Simulation summary

Crystal; Theory; Remark; Minimum adatom–O distance in the ground-state adsorption geometry [Å]; Height h at the preferred adsorption site, above the top atom of the clean surface [Å]; net atomic charge from Bader analysis at the most stable site [e]; Magnitude of the Hirshfeld atomic spin population N↑ − N↓ of the adatom at the minimum-energy site [Bohr magnetons]
isolated Mn adatom on clean wurtzite ZnO(10-10); r2SCAN+rVV10; the adatom is metastable, as it's lower once it enters or rearranges the surface; 2.03; 1.44; 0.74; 4.86